First-principles data

LaNi2ZnAl4 (Immm)
functional: r2SCAN
average interband ε₂ between 800 and 2500 nm: 34

CuNb4Se8 (C2/m)
functional: r2SCAN+rVV10
average interband ε₂ between 800 and 2500 nm: 6.5

Sc4BS3 (Cmmm)
functional: r2SCAN
average interband ε₂ between 800 and 2500 nm: 8.8

Ti2Zn3In3 (Pmmm)
functional: r2SCAN
average interband ε₂ between 800 and 2500 nm: 15

Sc2NiZn (P4/mmm)
functional: r2SCAN
average interband ε₂ between 800 and 2500 nm: 23

Y3Au2Zn2Si4 (Immm)
functional: r2SCAN
average interband ε₂ between 800 and 2500 nm: 22

Na2ZnSn3 (Cm)
functional: r2SCAN
average interband ε₂ between 800 and 2500 nm: 22

SrPtAl2Ge (I4mm)
functional: r2SCAN
average interband ε₂ between 800 and 2500 nm: 14